Simulation summary

compound & space group & case & method & mean density of states in a window of roughly ±0.2 eV centred on EF [states/eV per atom] \\
\hline
La2InGa3Al4 & Amm2 & +1.6% strain along [001], no Poisson relaxation & SCAN & 0.489 \\